First-principles data

Cl interstitial defect in a low-density amorphous InGaZnO₄ network (5.24 g cm⁻³) (relative to ½Cl₂ with EF at the conduction band minimum, for a site whose q = -1 configuration is chloride, Cl bridging two Zn atoms at 2.31 and 2.36 Å) was studied in HISS (remark: a learned potential made the glass; not checked against measurements; one site in one model), where its E^f (q = -1) equals -2.01 eV.